Simulation summary

* Ag2HgGeS3Se (space group Cm): HLE16 (remark: doubtful) hole conductivity effective mass (directional harmonic mean) 1.431 m_0
* ZrTa2Pd3Zn6 (space group Imm2): HSE DOS near EF (about ±0.4 eV) 0.252 states/eV per atom
* Ti2WSi2 (space group P4/mbm): SevenNet-0 (machine-learned potential) atomic volume 15 Å³ per atom
* rutile SnO2, +3% biaxial strain in (100), no Poisson relaxation: GGA-PBEsol energy relative to the unstrained structure 28.10 meV/atom, average in-plane stress (tensile positive) 11.91 GPa